formula  space group  system  theory  remark  principal ¹⁷O hyperfine value (smallest in size) [MHz]  principal ¹⁷O hyperfine value (middle in size) [MHz]  principal ¹⁷O hyperfine value (largest in size) [MHz]  core-polarization part of the isotropic ¹⁷O hyperfine coupling [MHz]
baddeleyite-type HfO2  -  nearest-neighbor Sn_Hf–Ca_Hf pair, charge -1, spin 1/2, about C1 symmetry, nucleus: O with 1 Sn at 2.00 Å, 1 Hf at 2.09 Å, 1 O at 2.16 Å and 1 Ca at 2.44 Å, with the most spin  HSE06 hybrid DFT  this charge is never the stable one  31.2  32.5  -206  68.4
monoclinic ZrO2  -  Ni_Zr center, charge +1, spin 1/2, about C1 symmetry, nucleus: O with 1 Ni at 1.93 Å and 2 Zr at 2.42 to 2.47 Å, with the most spin  HSE06 hybrid DFT  a lower, rearranged state exists  65.8  84.0  -321  120
HfZrO4  Pc  nearest-neighbor Y_Hf–Al_Hf pair, polar orthorhombic phase, Hf and Zr in alternate (001) planes, charge -1, spin 1/2, about C1 symmetry, nucleus: O with 1 Zr at 2.06 Å, 1 Hf at 2.10 Å and 1 Y at 2.14 Å, 2.92 Å from the atom with the most spin  HSE06 hybrid DFT  this charge is never the stable one  -0.47  -0.57  -11.1  2.79
cubic Y2O3  Ia-3  Si on Y's site next to a vacancy of O, charge 0, spin 1/2, on the Y site with 6 O at a mean 2.28 Å, about C1 symmetry, nucleus: O with 1 Si at 1.69 Å and 3 Y at 2.42 to 2.47 Å, 1.69 Å from the atom with the most spin  HSE06 hybrid DFT  this charge is never the stable one  2.21  2.42  -19.5  5.52
theta-Al2O3  -  nearest-neighbor Va_O–F_O pair, charge 0, spin 1/2, on the O site with 3 Al at a mean 1.83 Å and the O site with 3 Al at a mean 1.79 Å, about C1 symmetry, nucleus: O with 3 Al at 1.75 to 1.89 Å, 3.09 Å from the atom with the most spin  HSE06 hybrid DFT  -  -32.8  -32.8  -47.0  3.15
hafnon (HfSiO4)  -  nearest-neighbor Si_Hf–Si_Hf pair, charge +2, spin 1, about C1 symmetry, nucleus: O with 1 Si at 1.67 Å and 1 Hf at 2.16 Å, 2.84 Å from the atom with the most spin  HSE06 hybrid DFT  -  33.8  35.3  -154  53.1
α-quartz SiO2  -  Ag_Si center, charge +1, spin 1, about C1 symmetry, nucleus: O with 1 Si at 1.70 Å and 1 Ag at 2.23 Å, with the most spin  HSE06 hybrid DFT  a lower, rearranged state exists; may be spin-contaminated  33.2  40.3  -161  57.8
MgO  Fm-3m  B on Mg's site next to interstitial H, charge +1, spin 1/2, about Cs symmetry, nucleus: O with 1 B at 1.51 Å and 5 Mg at 2.10 to 2.38 Å, 1.51 Å from the atom with the most spin, mean of 2 alike  HSE06 hybrid DFT  this charge is never the stable one  -32.6  -32.8  -60.8  6.38
ZrSiO4  I41/amd  P_Si center, charge -2, spin 1/2, about C1 symmetry, nucleus: O with 2 Zr at 1.92 to 2.02 Å, 2.67 Å from the atom with the most spin  HSE06 hybrid DFT  this charge is never the stable one  -24.6  -24.9  -31.4  1.06